Simulation summary

DFT (r2SCAN) gives Zn3Au2Pt in P4/mmm a density of states N(E) averaged over approximately EF ± 0.2 eV of 0.279 states/eV per atom.
r2SCAN+SOC predicts that Al3B2NAs4 in R3m (in the unit cell of Ga3B2NAs4) has a density of states N(E) averaged over approximately EF ± 0.2 eV of 0.026 states/eV per atom.
HISS predicts that W3Mo in Cmmm (on the lattice of W3Cr) has a density of states N(E) averaged over approximately EF ± 0.2 eV of 0.300 states/eV per atom and an average band velocity magnitude at EF of 9.082 10⁵ m/s.
DFT (r2SCAN) gives In3MgBa2 in Cm (at a pressure of 1 GPa) a density of states N(E) averaged over approximately EF ± 0.2 eV of 0.485 states/eV per atom.
r2SCAN+SOC predicts that PdOsP in F-43m has a density of states N(E) averaged over approximately EF ± 0.2 eV of 0.379 states/eV per atom and an average band velocity magnitude at EF of 7.665 10⁵ m/s.
AM05 gives ZrAg5 in Cmmm a density of states N(E) averaged over approximately EF ± 0.2 eV of 0.733 states/eV per atom.
DFT (r2SCAN) predicts that SnGe4 in R3m has a density of states N(E) averaged over approximately EF ± 0.2 eV of 0.030 states/eV per atom.
DFT (LDA) gives Al7Cu in Fm-3m a density of states N(E) averaged over approximately EF ± 0.2 eV of 0.306 states/eV per atom.
HISS predicts that Hf2Nb2Zn in I4/mmm has a density of states N(E) averaged over approximately EF ± 0.2 eV of 0.843 states/eV per atom.
DFT-PBEsol predicts that SnAuBa in P63/mmc ((11-20) in-plane biaxial strain of +1.5%) has a density of states N(E) averaged over approximately EF ± 0.2 eV of 1.040 states/eV per atom, a total energy per atom referenced to zero strain of 2.125 meV per atom and an average of the two in-plane principal stresses (tension taken as positive) of 0.696 GPa.
MS-PBEl predicts that RuPt in P4/mmm has a density of states N(E) averaged over approximately EF ± 0.2 eV of 1.268 states/eV per atom and an average band velocity magnitude at EF of 5.041 10⁵ m/s.
vdW-DF3-opt1 gives Ta2Zr4C3 in P3m1 a density of states N(E) averaged over approximately EF ± 0.2 eV of 0.978 states/eV per atom.
vdW-DF-cx gives Pd2GeSb in Pmc21 (in the unit cell of Rh2GeSb) a density of states N(E) averaged over approximately EF ± 0.2 eV of 0.443 states/eV per atom.
DFT (r2SCAN) predicts that Pd2Nb5Hf in Immm ((100) in-plane biaxial strain of -1%) has a density of states N(E) averaged over approximately EF ± 0.2 eV of 0.977 states/eV per atom, a total energy per atom referenced to zero strain of 1.136 meV per atom and an average of the two in-plane principal stresses (tension taken as positive) of -1.266 GPa.
DFT-PBEsol gives Zr3AuGa5 in P-62m a density of states N(E) averaged over approximately EF ± 0.2 eV of 0.809 states/eV per atom, an elastic stiffness c11 of 47.79 GPa, an elastic stiffness c12 of 202.3 GPa, an elastic stiffness c13 of 107.1 GPa, an elastic stiffness c33 of 179.1 GPa and an elastic stiffness c44 of 55.69 GPa.
DFT-PBEsol gives Ni2Y2GeSi in P-6m2 (in the unit cell of La2Ni2GeSi) a density of states N(E) averaged over approximately EF ± 0.2 eV of 0.932 states/eV per atom.